First-principles data

Within r2SCAN (VASP), substitutional Zr on the Si site at the (6,2) double Shockley stacking fault on the (0001) plane in silicon carbide (#186) (4H, Zhdanov notation read toward the Si face, charge state 0, relative to the same defect on the bulk cubic site) (remark: not checked against measurements) is found to have a site energy E_site in cubic (ABC) stacking at a distance of 0.9 Å from the central plane of the fault in the anion-face direction of 0.218 eV, an E_seg (cubic stacking, 1.6 Å from the fault midplane toward the cation face) of 0.217 eV, a site energy E_site in cubic (ABC) stacking at a distance of 3.5 Å from the central plane of the fault in the anion-face direction of 0.228 eV, an E_seg (cubic stacking, 4.1 Å from the fault midplane toward the cation face) of 0.211 eV and a segregation energy E_seg (negative if favourable) in locally hexagonal stacking, 13.5 Å from the fault centre on the anion-face side of 0.251 eV. Substitutional S on the Ge site at the I3 (T2) (0001) stacking fault in germanium (#194) (0 charge state, referenced to the corresponding site in the bulk) was studied in r2SCAN (VASP) (remark: not checked against measurements; a lower structure may be missing), where its site energy at 1.2 Å from the fault center (hexagonal stacking) equals 0.015 eV, its segregation energy in a cubic-stacked layer 2.1 Å from the fault centre equals 0.050 eV, its segregation energy in a cubic-stacked layer 4.5 Å from the fault centre equals 0.073 eV, its site energy at 5.3 Å from the fault center (hexagonal stacking) equals 0.027 eV and its site energy at 11.1 Å from the fault center (hexagonal stacking) equals 0.001 eV.